Simulation summary

V2GaO5 (C2/c); r2SCAN+U; mean Bader charge (Ga) 2.00 e; mean Bader charge (V) 2.10 e; mean Bader charge (O) -1.24 e
MnCm6Si2S14 (P3); r²SCAN; mean Bader charge (Mn) 1.22 e; mean Bader charge (Cm) 1.89 e; mean Bader charge (Si) 2.72 e; mean Bader charge (S) -1.28 e
MnCd2CsBr8 (P-1); r2SCAN+U+rVV10; mean Bader charge (Cs) 0.87 e; mean Bader charge (Cd) 1.06 e; mean Bader charge (Mn) 1.42 e; mean Bader charge (Br) -0.55 e
Zn2PdNb (P4/mmm); r²SCAN; mean Bader charge (Nb) 0.60 e; mean Bader charge (Pd) -0.52 e; mean Bader charge (Zn) -0.04 e
AuSc4C2P (P-6m2); r²SCAN; mean Bader charge (Sc) 1.72 e; mean Bader charge (Au) -0.97 e; mean Bader charge (C) -2.16 e; mean Bader charge (P) -1.57 e
YCrIrO6 (P-31c); r2SCAN+U; mean Bader charge (Y) 2.34 e; mean Bader charge (Cr) 1.95 e; mean Bader charge (Ir) 2.22 e; mean Bader charge (O) -1.09 e
GaRu5Sc2Si2 (P4/mbm); r²SCAN; mean Bader charge (Sc) 1.63 e; mean Bader charge (Ru) -1.00 e; mean Bader charge (Ga) 0.30 e; mean Bader charge (Si) 0.71 e
Ga12PdPr2 (P4/nbm); r²SCAN; mean Bader charge (Pr) 1.44 e; mean Bader charge (Pd) -0.96 e; mean Bader charge (Ga) -0.16 e
BaRh2Sn3 (Cmcm); r²SCAN; mean Bader charge (Ba) 1.20 e; mean Bader charge (Rh) -0.80 e; mean Bader charge (Sn) 0.13 e
C8H8N6NiS2 (P2_1/c); r2SCAN+rVV10; mean Bader charge (Ni) 1.21 e; mean Bader charge (C) 0.61 e; mean Bader charge (N) -1.35 e; mean Bader charge (H) 0.21 e; mean Bader charge (S) 0.17 e
C8H20Cl3NPd (C2/m); r2SCAN+rVV10; mean Bader charge (N) -0.99 e; mean Bader charge (H) 0.05 e; mean Bader charge (Pd) 0.66 e; mean Bader charge (C) 0.11 e; mean Bader charge (Cl) -0.50 e
La7YAl8O24 (Pm-3m); r²SCAN; mean Bader charge (La) 2.15 e; mean Bader charge (Y) 2.27 e; mean Bader charge (Al) 2.60 e; mean Bader charge (O) -1.59 e